Cp adsorbed on Sc/Si-terminated ScSi(010) (axes c < a < b) by rev-vdW-DF2 => shortest bond from adsorbate C to surface Sc 2.51 Å, C-C bond length within the adsorbate 1.42 Å